Formula  Space group  Theory  Result  experiment
MgZn$_{2}$Br$_{6}$·6H$_{2}$O  Immm, No. 71  r2SCAN+rVV10  electron mass (along a) 0.38 m_e; electron mass (along b) 0.40 m_e; electron mass (along c) 0.41 m_e  -
Gd2HgO4  C2/m  r2SCAN  electron mass (at 17° from a) 0.81 m_e; electron mass (along b) 1.3 m_e; electron mass (at 17° from the normal to the ab plane) 3.2 m_e  -
BiGd$_{3}$Pb$_{4}$O$_{14}$  R-3m, No. 166  r2SCAN  electron mass (in the ab plane) 0.64 m_e; electron mass (along c) 0.46 m_e  -
Li2Ca3NpO6  C2/m  r2SCAN  electron mass (along a) 29 m_e  -
Ag$_{5}$LaBa$_{2}$O$_{6}$  C2/m, No. 12  r2SCAN  electron mass (at 6° from the normal to the bc plane) 0.55 m_e; electron mass (along b) 0.84 m_e; electron mass (at 6° from c) 2.6 m_e  -
TmTbK$_{2}$Te$_{4}$  P2/m, No. 10  r2SCAN+rVV10  electron mass (along b) 0.42 m_e; electron mass (at 2° from a) 0.44 m_e; electron mass (at 2° from the normal to the ab plane) 0.77 m_e  -
Rb$_{3}$HTe$_{2}$O$_{8}$  C2/m, No. 12  r2SCAN  electron mass (at 19° from a) 0.59 m_e; electron mass (at 19° from the normal to the ab plane) 0.64 m_e; electron mass (along b) 0.66 m_e  -
AlFe$_{3}$Li$_{4}$O$_{8}$  R-3m, No. 166  r2SCAN+U  electron mass (in the ab plane) 2.0 m_e  -
TaOBr$_{2}$Cl  C2/m, No. 12  r2SCAN+rVV10  electron mass (along b) 1.5 m_e; electron mass (at 6° from the normal to the ab plane) 5.2 m_e; electron mass (at 6° from a) 15 m_e  -
La$_{2}$TlSbO$_{7}$  Imma, No. 74  r2SCAN  electron mass (along b) 0.37 m_e; electron mass (along c) 0.42 m_e; electron mass (along a) 0.43 m_e  -
h-BN-type zinc oxide  -  r2SCAN  electron mass (in the ab plane) 0.21 m_e; electron mass (along c) 0.25 m_e  ZnO (P63mc): electron mass 0.28 m_e (single crystal, in the basal plane, bare mass, magnetic field parallel to c, cyclotron resonance); ZnO (wurtzite, P63mc): electron mass 0.28 m_e (along c, 300 K)
Mg$_{4}$Cu$_{11}$O$_{15}$  Pm, No. 6  r2SCAN  electron mass (along b) 4.2 m_e  -
CuCo$_{2}$As$_{2}$O$_{8}$  P-1, No. 2  r2SCAN+U  electron mass (at 9° from [110]) 2.8 m_e; electron mass (at 12° from [1−10]) 11 m_e  -
Cs2TbHoS4  P-3m1  r2SCAN+rVV10  electron mass (in the ab plane) 0.47 m_e; electron mass (along c) 0.56 m_e  -
TmDy$_{3}$Li$_{4}$S$_{8}$  R-3m, No. 166  r2SCAN  electron mass (in the ab plane) 0.49 m_e; electron mass (along c) 0.61 m_e  -
MnAlO$_{5}$P  P2$_{1}$/c, No. 14  r2SCAN+U  electron mass (at 6° from c) 0.51 m_e; electron mass (along b) 0.53 m_e; electron mass (at 6° from the normal to the bc plane) 0.54 m_e  -
Fe$_{2}$MgRbBr$_{8}$  P1, No. 1  r2SCAN+U+rVV10  electron mass (at 20° from the normal to the ac plane) 7.9 m_e; electron mass (at 20° from a) 8.9 m_e  -
RuCoBiSrO$_{6}$  Pc, No. 7  r2SCAN+U  electron mass (along b) 1.7 m_e; electron mass (at 6° from c) 2.8 m_e; electron mass (at 6° from the normal to the bc plane) 5.5 m_e  -
C$_{6}$H$_{6}$NNaO$_{3}$S  P2$_{1}$/c, No. 14  r2SCAN+rVV10  electron mass (along c) 1.6 m_e; electron mass (along b) 9.6 m_e; electron mass (normal to the bc plane) 24 m_e  -
ordered Ba$_{0.5}$Sr$_{0.5}$S  P4/mmm, No. 123  r2SCAN+rVV10  electron mass (in the ab plane) 0.40 m_e; electron mass (along c) 0.52 m_e  -
BaCa2Zr2O7  Imm2  r2SCAN  electron mass (along c) 0.48 m_e; electron mass (along a) 0.53 m_e; electron mass (along b) 3.9 m_e  -
NiTlNaF$_{6}$  P-31c, No. 163  r2SCAN+U  electron mass (in the ab plane) 0.75 m_e; electron mass (along c) 0.90 m_e  -
NdBO3  Pnma  r2SCAN  electron mass (along a) 1.1 m_e; electron mass (along b) 2.0 m_e; electron mass (along c) 5.3 m_e  -
Co$_{3}$NiTl$_{2}$F$_{12}$  C2/m, No. 12  r2SCAN+U  electron mass (along b) 3.5 m_e  -